First-principles data

Cd4S3Te in Cmmm
functional: DFT-LDA
ΔEf: -0.46 eV/atom

Ta4RhAu3 in I4/mmm
functional: AM05
remark: doubtful: it includes the strain energy of another functional's geometry
ΔEf: -0.17 eV/atom

monoclinic Nb2Cu4TlKS8 in No. 6
functional: HSE06 hybrid DFT
ΔEf: -0.86 eV/atom

TaNbO2I6 in Cm
functional: rVV10
ΔEf: -1.47 eV/atom

hexagonal Al5NiLa3 in No. 189
functional: SCAN
ΔEf: -0.48 eV/atom

orthorhombic SnNbTi2 in No. 40
functional: MACE-MPA-0 (machine-learned potential)
ΔEf: -0.29 eV/atom

monoclinic SnZrTiS6 in No. 8
functional: vdW-DF2
ΔEf: -1.19 eV/atom

monoclinic SnPb2MgSe4 in No. 12
functional: r2SCAN meta-GGA
ΔEf: -0.78 eV/atom